| Crystal | Symmetry | Method | Result |
|---|---|---|---|
| Sc6In2O | #225 | PET-OMAD-S (machine-learned potential) | G_VRH 46.57 GPa; polycrystalline Young's modulus (Hill) 116.4 GPa; elastic constant C11 125.2 GPa; elastic constant C12 53.47 GPa; elastic constant C44 55.45 GPa; isotropic Poisson ratio (VRH) 0.249 |
| TiMnRhSi | #216 | DFT (LDA) | G_VRH 125.1 GPa; polycrystalline Young's modulus (Hill) 323.1 GPa; elastic constant C11 455.0 GPa; elastic constant C12 160.8 GPa; elastic constant C44 112.2 GPa |
| CaSiN2 | #122 | PET-MAD-S 1.6 (machine-learned potential) | G_VRH 73.11 GPa; polycrystalline Young's modulus (Hill) 187.3 GPa; elastic constant C11 338.1 GPa; elastic constant C12 64.37 GPa; elastic constant C13 112.8 GPa; elastic constant C33 135.2 GPa |
| ZnCdHg2SeS2Te | #6 | Stillinger-Weber (force field) | G_VRH 25.46 GPa; polycrystalline Young's modulus (Hill) 67.16 GPa; highest Γ-point phonon frequency of the simulation cell 408.8 1/cm; formation energy referenced to the Pm phases of Cd2Hg2SeS2Te and Zn2Hg2SeS2Te -1.271 meV/atom; isotropic Poisson ratio (VRH) 0.319; longitudinal wave velocity of the polycrystalline aggregate 3.781 km/s |
| Pd2AlSn3 | #224 | DFT (r2SCAN) | G_VRH 27.14 GPa; polycrystalline Young's modulus (Hill) 74.46 GPa; highest Γ-point phonon frequency of the simulation cell 190.1 1/cm; isotropic Poisson ratio (VRH) 0.372; longitudinal wave velocity of the polycrystalline aggregate 4.139 km/s; polycrystalline transverse sound velocity 1.870 km/s |
| In4BP5 | #160 | PET-OMat-S (machine-learned potential) | G_VRH 21.96 GPa; polycrystalline Young's modulus (Hill) 59.16 GPa; elastic constant C11 82.76 GPa; elastic constant C12 60.44 GPa; elastic constant C13 38.79 GPa; elastic constant C33 145.3 GPa |
| AgCuSc2S4 | #121 | PET-OMAD-S (machine-learned potential) | G_VRH 12.27 GPa; polycrystalline Young's modulus (Hill) 34.78 GPa; elastic constant C11 87.12 GPa; elastic constant C12 70.91 GPa; elastic constant C13 63.32 GPa; elastic constant C33 73.32 GPa |
| CoAuSn | #139 | MACE-MPA-0 (machine-learned potential) | G_VRH 21.03 GPa; polycrystalline Young's modulus (Hill) 58.62 GPa; elastic constant C11 129.7 GPa; elastic constant C12 52.24 GPa; elastic constant C13 82.91 GPa; elastic constant C33 147.1 GPa |